Computed values

r2SCAN predicts that Ag4SbS4 (Cmcm) has an average volume per atom of 23 Å3/atom.
r2SCAN predicts that TiZnGaAl (Pmmm) has a minimum titanium–gallium bond distance d_min of 2.75 angstrom and a minimum zinc–aluminum bond distance d_min of 2.75 angstrom.
r2SCAN predicts that GaIrZr2 (P21/m) has a minimum iridium–gallium bond distance d_min of 2.71 angstrom and a minimum zirconium–iridium bond distance d_min of 2.75 angstrom.
r2SCAN+rVV10 shifted to the HSE06 gap gives C8H12N6O4 (P21/c) an index of refraction at 589 nm for light polarized 16° from the c-axis of 1.47, a refractive index n at 36° from [100] (λ = 589 nm) of 1.71 and a refractive index along the b axis at 589 nm of 1.71.
r2SCAN shifted to the HSE06 gap gives K7SrGd2B15O30 (R32) a long-wavelength limit of the optical refractive index n∞ of 1.54, an optical permittivity ε_opt of 2.37, a RI at 589 nm of 1.55, an optical birefringence (λ → ∞) of 0.003, a birefringence at 589 nm of 0.003 and an Abbe number of 70.
r2SCAN gives Pt2Y5 (C2/c) an enthalpy of formation of -0.9 eV atom⁻¹.
r2SCAN predicts that CaGa2Mg6 (P4/mmm) has an average volume per atom of 23 Å3/atom.
r2SCAN gives Ca3O6RhSc (R-3c) a C11 of 207 GPa, a C12 of 93.5 GPa, a C13 of 78.2 GPa, a C33 of 297 GPa, a C44 of 70.6 GPa and a C14 of 15.8 GPa.
r2SCAN gives Zr4TiCo (P4/mcc) a Vzz(Zr) of 8.11 ×10²¹ V/m², an EFG asymmetry (Zr) of 0.20, a magnitude of CQ(Zr) of 34.5 MHz, a highest ν_NQR(Zr) of 10.3 MHz, a Vzz(Ti) of -4.39 ×10²¹ V/m² and an EFG asymmetry (Ti) of 0.00.
r2SCAN+U+rVV10 predicts that TiF (R-3m) has a DOS(EF) of 0.14 per eV per atom.
r2SCAN gives RhSb2 (Pnnm) a G of 62.5 GPa, a Young's modulus (Y) of 158 GPa, a Poisson ratio (ν) of 0.27, a crystal density of 8.62 g/cm³, a modulus of hydrostatic compression of 109 GPa and an elastic anisotropy (universal index) of 1.3. When RhSb2 (P21/c) is measured, the density is 8.89 g/cm³ (X-ray).
r2SCAN gives Gd3OSc (Pm-3m) a L* (CIELAB colour) of 78, a redness (a*) of 1, a b* coordinate in CIELAB colour space of 4 and a colour coordinate C* (CIELAB) of 4.